Computed values

interstitial Rh in borosilicate glass at 4 B : 15 Si, charge state +1, averaged over cells; DD-PBE0 on r²SCAN geometries (remark: not checked against measurements; the glass is a bond-switching model); energy barrier to migrate 10 Å from the most stable site 0.50 eV